DFT results

compound & space group & system & functional & remark & result & observed \\
\hline
CdHg2SSeTe & Imm2 & - & DFT-PBEsol & doubtful: it relaxed to a cell whose proportions differ from the given one's by over 8% & calculated band gap 0.00 eV & - \\
GeS2 & Fdd2 & lithium dopant on a germanium site (site 1 of 2), 1 in 12 & PBEsol+D3 & doubtful: it includes the strain energy of another functional's geometry & ΔE_sub 1.83 eV & - \\
Ni2V2O7 & C2/m & nitrogen dopant on an oxygen site (2-fold site), 1 in 21 & r2SCAN+rVV10 & - & total magnetic moment per cell 11 Bohr magnetons; largest local spin magnetic moment μ_spin 1.653 Bohr magnetons & - \\
Na5HCl4 & I4/mmm & neutral vacant sodium site (next to 2 Cl and 4 H), 30-atom cell & DFT-HSE06 & doubtful & calculated maximum gap around the Fermi energy 2.752 eV & - \\
Y2RuCo & Fm-3m & (110) surface, 7.1 Å film & DFT-PBEsol & - & near-Fermi-level density of states (DOS, window half-width ≈ 0.2 eV) 1.297 states/eV per atom; spin polarization around the Fermi energy -51.53 %; largest local spin magnetic moment μ_spin 0.898 Bohr magnetons & - \\
WCo3 & - & (100) film, about 8 Å thick ({0001} on the underlying hexagonal axes), with Ir for the outermost Co & HISS & - & calculated band gap 0.00 eV & - \\
zinc blende BN & - & gallium dopant on a boron site, 1 in 27 & GW (G₀W₀@r2SCAN) & - & calculated maximum gap around the Fermi energy 5.894 eV; calculated energy separation between the highest filled and lowest empty states 5.894 eV & undoped BN (cubic (zincblende), F-43m): band gap 6.0 eV (indirect) \\
Pd3NiGa4 & R3 & gold dopant on a nickel site, 1 in 4 & DFT-HSE06 & doubtful: it includes the strain energy of another functional's geometry & ΔE_sub 0.02 eV & - \\